trigonal ordered W0.5Mo0.5SeTe (P3m1, #156), Br_{Se} defect (next to 3 W), 1 of 8 replaced / PBE+D3(BJ) / energy of substitution: 1.1 eV
rhombohedral ordered PbS0.5Te0.5 (R-3m, #166), Se_{S} defect, 1 of 7 replaced / revPBE (remark: doubtful: it includes the strain energy of another functional's geometry) / energy of substitution: -0.1 eV
NbMoS2Se2 (P-6m2), Sb substituting for Mo, 1 in 4 / optB88-vdW (remark: doubtful: it includes the strain energy of another functional's geometry) / energy of substitution: 4.5 eV
hexagonal ordered W0.5Mo0.5N (P6_3/mmc, #194), S_{N} defect, 1 of 16 replaced / r²SCAN / energy of substitution: 2.2 eV
rhombohedral ordered Sc0.4In0.4Ga0.2N (R3m, #160), O_{N} defect (next to 3 In and 3 Sc), 1 of 20 replaced / r²SCAN / energy of substitution: -2.4 eV
sulvanite-type Cu3TaS4, As_{S} defect, 1 of 16 replaced / revTPSS (remark: doubtful: it includes the strain energy of another functional's geometry) / energy of substitution: 2.0 eV
hexagonal Hf3As2S3 (P-62m, #189), Si_{As} defect, 1 of 6 replaced / PBE / energy of substitution: 1.3 eV
trigonal ordered In0.5Al0.5Sb (P3m1, #156), Se_{Sb} defect (site 3 of 6), 1 of 18 replaced / PET-MAD-S 1.6+D3(BJ) (machine-learned potential) / energy of substitution: -0.6 eV
orthorhombic ThAu2Al2 (Cmme, #67), Cu_{Au} defect (5-fold site), 1 of 12 replaced / r2SCAN+D3(BJ) / energy of substitution: 1.0 eV
tetragonal ordered ScAuSn0.5Ge0.5 (P-4m2, #115), Mg_{Sc} defect (site 2 of 2), 1 of 8 replaced / r2SCAN+rVV10 (remark: doubtful: it includes the strain energy of another functional's geometry) / energy of substitution: 1.5 eV
Sr2TiRuO6 (P4/mmm), H substituting for O (next to 2 Ru), 1 in 24 / PBEsol / energy of substitution: 3.2 eV
Cd5SeTe4 (R3m), As substituting for Te (site 1 of 4), 1 in 16 / PET-OMat-S (machine-learned potential) / energy of substitution: 1.1 eV
triclinic ordered W0.25Mo0.75S0.75Te1.25 (P1, #1), P_{S} defect (site 3 of 3), 1 of 6 replaced / rVV10 (remark: doubtful: it relaxed to a cell whose proportions differ from the given one's by over 8%) / energy of substitution: 1.4 eV
hexagonal HfNi3 (P6_3/mmc, #194), Ta_{Hf} defect, 1 of 6 replaced / PBEsol (remark: doubtful: it includes the strain energy of another functional's geometry) / energy of substitution: 0.6 eV
HfSiS (P4/nmm), Ti substituting for Hf, under -1% of biaxial strain in the (001) plane, 1 in 8 / PBEsol / energy of substitution: 0.5 eV
cotunnite-type CaH2, Bi_{Ca} defect, 1 of 8 replaced / PBE (remark: doubtful: it includes the strain energy of another functional's geometry) / energy of substitution: 4.5 eV
rhombohedral InF3 (R-3c, #167), Sn_{In} defect, 1 of 8 replaced / SevenNet-0 (machine-learned potential) / energy of substitution: 0.1 eV
NaSn5 (P-421m), Cd substituting for Na, 1 in 4 / LDA (remark: doubtful: it includes the strain energy of another functional's geometry) / energy of substitution: 1.3 eV
triclinic Ge11Si (P1, #1), Sb_{Ge} defect (site 3 of 11), 1 of 22 replaced / PBE (remark: doubtful: it includes the strain energy of another functional's geometry) / energy of substitution: 0.4 eV
tetragonal Pd5InP (P4/mmm, #123), Se_{P} defect, 1 of 4 replaced / revTPSS (remark: doubtful: it includes the strain energy of another functional's geometry) / energy of substitution: 1.6 eV
monoclinic ordered Ga0.4Al0.6P (Cm, #8), Si_{Ga} defect, 1 of 6 replaced / PBEsol / energy of substitution: 1.2 eV
cubic Ag2O (Pn-3m), P substituting for O, 1 in 8 / PW91 (remark: doubtful: it includes the strain energy of another functional's geometry) / energy of substitution: 1.3 eV
rock-salt LiBr (Fm-3m), S substituting for Br, 1 in 16 / MACE-MPA-0 (machine-learned potential) / energy of substitution: 2.1 eV
L12 TiPd3 (Pm-3m, #221), Zr_{Ti} defect, 1 of 8 replaced / PET-OMat-S (machine-learned potential) / energy of substitution: -0.6 eV
orthorhombic Ga2AlAs3 (Imm2, #44), Bi_{As} defect (next to 1 Al and 3 Ga), doped at 1 in 15, biaxially strained by +0.75% in the (001) plane / LDA (remark: doubtful: it includes the strain energy of another functional's geometry) / energy of substitution: 1.0 eV
orthorhombic Ti2HfCN2 (Imm2, #44), Zr_{Ti} defect (site 2 of 2), 1 of 10 replaced / PBE (remark: doubtful: it includes the strain energy of another functional's geometry) / energy of substitution: 0.1 eV
HfTi2N3 (P-3m1), C substituting for N (next to 6 Ti), 1 in 12 / LDA (remark: doubtful: it includes the strain energy of another functional's geometry) / energy of substitution: 2.5 eV
rhombohedral ordered Ga0.5Al0.5Sb0.5As0.5 (R3m, #160), Te_{Sb} defect, 1 of 7 replaced / SCAN (remark: doubtful: it includes the strain energy of another functional's geometry) / energy of substitution: 0.5 eV
InGaSSe (Cm), Sb substituting for S, 1 in 9 / PBEsol+D3(BJ) (remark: doubtful: it includes the strain energy of another functional's geometry) / energy of substitution: 2.4 eV
Pb3Sn2S2Se3 (Cm), Sb substituting for Pb (site 1 of 3), 1 in 9 / PET-MAD-S 1.6 (machine-learned potential) / energy of substitution: 1.2 eV
monoclinic Mg5ZnO6 (C2/m, #12), N_{O} defect (next to 5 Mg and 1 Zn), 1 of 12 replaced / SevenNet-l3i5 (machine-learned potential) / energy of substitution: 5.2 eV
MoAlSi (P3212), Zn substituting for Al, 1 in 9 / PBEsol / energy of substitution: 1.0 eV